Calculated properties

Compound; System; Theory; Remark; Stable charge with the Fermi level at the VBM of amorphous InGaZnO4 [e]; Stable charge with the Fermi level at the CBM of amorphous InGaZnO4 [e]
V_O with 2 added Cl near the a-SiO2/a-InGaZnO4 interface; 1.3 Å into the a-InGaZnO4 from interface 1; HISS; "one site in one model; shallow levels aren't counted; includes a wider rearrangement of the stack; its depth differs with its charge"; 2; 0.00
C substituting for O near the a-Al2O3/a-InGaZnO4 interface; 3.5 Å into the a-InGaZnO4 from interface 2; HISS; "one site in one model; shallow levels aren't counted; a nearby site is lower; a lower state of another sort isn't counted; includes a wider rearrangement of the stack"; 6; 4